Computed values

We ran DFT (r2SCAN) on an In atom (bonded to 6 O; to 5 O without the defect; 3.92 Å from the defect) at interstitial H (charge -1; as H on metal; nearest metals Ga at 1.7 Å, Ga at 1.8 Å, Ga at 2.3 Å, Ga at 2.8 Å and In at 3.3 Å) in amorphous In-Ga-O with In:Ga = 1:5 (remark: not checked against measurements; a learned potential made the glass; usually not the lowest form at this charge; without the cell's charged background, about 0.2 eV higher per unit of positive charge; with the core hole its sign may differ) and found that its In 1s binding energy shift without final-state effects, relative to the In average in the defect-free film is 0.27 eV and its In 1s binding energy shift without final-state effects, relative to the same atom in the absence of the defect is -0.08 eV. When V_O near the a-Al2O3/bixbyite-In2O3(001) interface (0.1 Å deep in the a-Al2O3 layer measured from interface 1, bonded to 2 Al and 2 In) is calculated with hybrid DFT (HSE06) (remark: one site in one model; one charge is only metastable; a nearby site is lower; a lower state of another sort isn't counted; includes a wider rearrangement of the stack; not converged with the cell's size; a lower structure may be missing; this method missed its lab check; includes rebonding), the vertical level above valence band of bixbyite In2O3 (charge +1 to +2) is 1.74 eV, the reorganization energy in the final charge state, q = +1 → +2 is 1.09 eV and the ΔQ between the relaxed geometries of charge states +2 and +1 is 5.3 amu^½ Å. We ran DFT (r2SCAN) on interstitial N paired with Ta substituting for Cu in Cu (space group Fm-3m) (separated by 4.11 Å, 1 host atom adjacent to both, 6 Cu around N, 108-site supercell) and found that its relaxation volume change ΔV_rel on pairing is 0.1 Å^3, its largest shift in position of any host atom is 0.18 Å, its partial charge on tantalum from Bader analysis is 1.17 e, its nearest Ta–Cu separation is 2.55 Å, its Ta off-site displacement is 0.04 Å and its partial charge on nitrogen from Bader analysis is -1.21 e. We ran r2SCAN with HSE06 band edges on the point defect Pd_i in monoclinic HfO2 (space group P2_1/c) (remark: a lower state may be missing; less sure for a partly filled d or f shell; a charge may not be stable; the host's gap may be too narrow) and found that its double donor level (+/2+) above Ev is 2.95 eV, its double donor level (+/2+) below Ec is 2.73 eV, its donor level (0/+) above Ev is 3.05 eV and its donor level (0/+) below Ec is 2.63 eV. When the point defect Hf_Be in wurtzite BeO is calculated with hybrid DFT (HSE06), the minimum Hf–O interatomic distance in charge state -1 is 2.01 Å, the Hf off-site displacement, q = -1 is 0.54 Å, the minimum Hf–O interatomic distance in charge state -3 is 1.97 Å, the Hf off-site displacement, q = -3 is 0.40 Å, the minimum Hf–O interatomic distance in charge state -4 is 2.00 Å and the Hf off-site displacement, q = -4 is 0.41 Å. We ran transition-state theory on r2SCAN+rVV10 on the reaction HfCp(OMe)3 → C8H13HfO3* + H* (by C-H scission; HfCp(OMe)3 = (cyclopentadienyl)trimethoxohafnium) at a full inhibitor layer of butanethiol (bound by BuSH → C4H9S* + ½ H2; 5.7 per nm²) on bare (0001) face of ruthenium (10 Pa gas pressure, 1.57 nm² cell) (remark: not checked against measurements; from a constrained structure, not a true saddle; the inhibitors move aside, over an unknown barrier; with estimated vibrations) and found that its Ea(from adsorbed state, 250 °C) in the Arrhenius rate law is 3.87 eV, its log10 of the first-order pre-exponential factor for reaction of the adsorbed species in s⁻¹ at 250 °C is 8.4, its log10 of the surface reaction rate constant relative to the adsorbed state, k in s⁻¹, T = 250 °C is -28.9 and its log10 of the probability of reaction per gas-surface collision at 250 °C is -43.0. We ran hybrid DFT (HSE06) on the point defect V_O in theta-Al2O3 (charge +1, spin 1/2, on the O site with 3 Al at a mean 1.83 Å, about Cs symmetry, nucleus: O with 4 Al at 1.77 to 1.99 Å, 1.77 Å from the atom with the most spin) (remark: this charge is never the stable one) and found that its ¹⁷O principal hyperfine coupling constant (smallest in magnitude) is -11.7 MHz, its ¹⁷O principal hyperfine coupling constant (middle by magnitude) is -11.9 MHz, its ¹⁷O principal hyperfine coupling constant (largest in magnitude) is -20.9 MHz and its core-polarisation term of the isotropic ¹⁷O HFCC is 2.01 MHz. When the gas-phase dissociation SiH2Cl2 → SiHCl2 + H is calculated with CCSD(T)//ωB97X-D3(BJ) (remark: not checked against measurements), the bond dissociation energy at 0 K is 3.91 eV.